Calculated properties

Calculations on a neutral ruthenium-on-rhodium antisite (Ru_Rh) in YRuRh₂C in P4/mmm (30-atom supercell, referenced to the pure elements) with MS-PBEl (remark: doubtful: it includes the strain energy of another functional's geometry) yield a ΔEf of 0.38 eV.
With DFT-HSE06, we obtain for PtCuAl in F-43m a density of states N(E) averaged over approximately EF ± 0.2 eV of 0.283 states/eV per atom and an average vF of 10.78 10⁵ m/s.
Calculations on a neutral Zn-on-Ag antisite in Mg2Sc2Au2AgZn in P-4m2 (32-atom cell) with DFT-HSE06 yield a density of states N(E) averaged over approximately EF ± 0.4 eV of 0.424 states/eV per atom.
With DFT-r2SCAN, we obtain for iridium on the rhodium site (Ir_Rh) in Sc₃Rh₂In₃ in P-62m (substituted fraction x = 1/6) a unit cell dimension a of 7.464 Å, a lattice parameter c of 3.267 Å, an average distance from the dopant site to its 11 nearest neighbors of 2.898 Å and a change in average atomic volume of 0.033 %.
With DFT-HSE06, we obtain for BeCdSn₂As₄ in I-42m a calculated bandgap energy of 0.63 eV.
With DFT-r2SCAN, we obtain for a TaW₂Mo₂(0001) slab in R-3m (9.1 Å slab) a work function of 4.07 eV.
With DFT-PBEsol, we obtain for a Ru₄Pt₃(1 1 0) slab in I4/mmm (9.5 Å slab) a specific surface energy of 3.01 J/m2.
Calculations on a neutral As interstitial in La6P3As2Bi in P-1 (36-atom cell) with DFT-r2SCAN yield a max. displacement of host atoms of 3.043 Å.